Computed values

Crystal	Space group	System	Method	Remark	Result	lab value
MnCO₃(010) surface	P2/c, #13	14.3 Å thin film	HSE06	not the ground state	⟨dNN⟩ 1.451 Å; geometric slab thickness excluding atomic radii 12.94 Å; min. internuclear distance 1.269 Å	-
CdI2-type CoBr₂	-	two-dimensional structure, 1 monolayer	r2SCAN+rVV10	-	IP 6.6 eV	-
W₂Si₃C₅	Imm2, #44	-	MACE-MPA-0 (machine-learned potential)	-	E_form 0.2 eV per atom	-
Fe4PdNi7	P-1	-	PBEsol	-	E_form 0.0 eV per atom	-
Mg₂BeRh₅B₂	P4/mbm, #127	C_B, site fraction 1/8	r2SCAN	-	electronic density of states near the Fermi level (within about 0.4 eV) 0.299 states/eV per atom	-
Na5InS4	P21/m	(100) surface, 13.4 Å film	HSE06	-	IP 4.8 eV	-
ordered PtS₀.₅Se₁.₅	-	V_Se⁰ (site 2 of 6) in a sheet, 36-atom host supercell, chemical potentials taken from the elemental phases	WC	doubtful: it includes the strain energy of another functional's geometry	E_f 1.8 eV	-
Y₂IrAuC	P4/mmm, #123	-	MACE-MPA-0 (machine-learned potential)	-	bulk modulus B 113 GPa	-
Sn3Si4Ge7	Imm2	neutral Sn vacancy (site 3 of 3), 28-atom cell	HSE06	-	calculated HOMO-LUMO gap 0.000 eV	-
TaMo	P4/nmm, #129	Mo_Ta⁰ (next to 5 Mo and 9 Ta), 32-atom simulation cell	PBEsol	-	electronic density of states near the Fermi level (within about 0.4 eV) 0.634 states/eV per atom	-
TaNb₂MoW₂	C2/m, #12	-	r2SCAN	-	cell volume per atom 17 A^3/atom	-
L12-ordered AgCu₃(111) surface	-	4.3 Å thin film	PBEsol	-	electronic density of states near the Fermi level (within about 0.2 eV) 0.296 states/eV per atom	-
Ir5RhPt2Al8	Fmmm	-	PET-OMat-S (machine-learned potential)	-	E_form -0.9 eV per atom	-
Ag₂HgSiSe₂Te₂	Aem2, #39	-	r2SCAN	doubtful: two programs disagree under PBEsol	real refractive index (589 nm) 3.342	-
Hf₂TiSe₂Te₄	-	V_Hf⁰ in a sheet, 27-atom host supercell, chemical potentials taken from the elemental phases	PET-MAD-S 1.6 (machine-learned potential)	-	E_f 5.4 eV	-
Zr₃ScFeCo₃	C2/c, #15	-	MACE-MPA-0 (machine-learned potential)	-	Voigt–Reuss–Hill shear modulus 47.77 GPa; VRH-averaged elastic modulus E 127.2 GPa; highest Gamma-point phonon wavenumber of the calculated cell 225.7 cm⁻¹; ΔE_mix vs. I4/mmm Sc₄FeCo₃ and I4/mmm Zr₄FeCo₃ -20.39 meV/atom; Poisson's ratio from the Hill-averaged bulk and shear moduli 0.332; isotropic aggregate VP 5.141 km s⁻¹	-
BaAgAuS₂	C2/m, #12	V_Ag⁰, 30-atom simulation cell	r2SCAN	-	average outward breathing displacement of the defect's nearest neighbours -0.011 Å; largest displacement of a host atom 0.210 Å	-
NbSi₂C₃(010) surface	Imm2, #44	9.7 Å thin film	vdW-DF-cx	-	calculated band gap 0.0 eV	-
Ag₂S₃(100) surface	Fdd2, #43	12.0 Å thin film	HISS	-	EA 4.1 eV	-
Ga3AlP2Sb2	Pm	neutral Ga vacancy (site 1 of 3), 32-atom cell	r2SCAN	-	average outward breathing displacement of the defect's nearest neighbours -0.288 Å; largest displacement of a host atom 0.416 Å	-
AgRa2ReS2O4	I4/mmm	-	PET-MAD-S 1.6 (machine-learned potential)	doubtful: the cell and its end members may not have kept one structure	ΔE_mix vs. Fm3̄m AgRa₂ReO₆ and Fm3̄m AgRa₂ReS₆ 40.06 meV/atom	-
V₂RhGa	I4/mmm, #139	Zn_Ga, site fraction 1/8	vdW-DF-C09	-	electronic density of states near the Fermi level (within about 0.4 eV) 0.797 states/eV per atom	-
InN	-	-	PET-OMat-S (machine-learned potential)	-	E_form 0.0 eV per atom	formation enthalpy -4.8 kcal/mol (298 K)
Sr₄IrO₆	R3̄c, #167	Ag_Ir, site fraction 1/4	PBEsol	-	calculated largest spacing between adjacent energy levels near the Fermi level 2.341 eV; calculated HOMO-LUMO gap 0.000 eV	-
high-pressure clinoenstatite (MgSiO₃)	C2/c, #15	-	GLLB-SC	-	calculated largest spacing between adjacent energy levels near the Fermi level 8.482 eV; calculated HOMO-LUMO gap 8.482 eV	MgSiO3 (enstatite, Pbca): band gap 8.8 eV (300 K, normal-incidence specular reflectance)
LiTlZnSe₂(010) surface	C2/m, #12	6.2 Å thin film	HSE06	-	EA 3.0 eV	-
Ti2Te3	R-3	neutral Ti vacancy (6-fold site), 30-atom cell, Te-rich	MS0	doubtful: it includes the strain energy of another functional's geometry	E_f -0.4 eV	-
Sr3Fe2SnO9	P-3	neutral Sr vacancy (site 2 of 2), 45-atom cell	HISS	-	total spin magnetic moment of the cell 22 Bohr magnetons; highest spin magnetic moment among all atomic sites 3.936 Bohr magnetons	-
Ru2IrCuAl4	P4/mmm	neutral Ir vacancy, 32-atom cell, from the pure elements	LDA	doubtful: it includes the strain energy of another functional's geometry	E_f 2.3 eV	-
Co₅CuGa₄(110) surface	P4/mmm, #123	4.0 Å thin film	HSE06	doubtful	work function 4.6 eV	-
Ti₂TaGe	P4/mmm, #123	-	HSE06	-	electronic density of states near the Fermi level (within about 0.2 eV) 0.531 states/eV per atom; average vF 3.879 10⁵ m/s	-
D022 NbAl₃	I4/mmm, #139	Pt_Nb, site fraction 1/9	r2SCAN	-	substitution energy 0.8 eV	-